| Crystal | Symmetry | System | Functional | Calculated Eg [eV] |
|---|---|---|---|---|
| Co4Ni5Pt | Amm2, #38 | applied [100]–[001] shear of +3.6% | HSE06 | 0.00 |
| ZrV2Se4Te2 | P3m1, #156 | - | PBEsol+DMFT | 0.00 |
| marcasite-type rhodium pernitride | - | +1.6% uniaxial deformation along [010] | LDA | 0.00 |
| LiLa2TaO6 | P21/c | +2.4% shear strain between [100] and [010] | TM | 3.97 |
| Cu3AgIn5 | I-4m2 | +3% shear strain between [001] and [100] | BEEF-vdW | 0.00 |
| In4GeSb2Se | I-42m, #121 | - | PBEsol | 0.00 |
| Na2NiCuAs2 | P-6m2, #187 | - | PBEsol+SOC | 0.00 |
| Mn3Sn2S2 | R-3m, #166 | - | PBEsol+DMFT | 0.00 |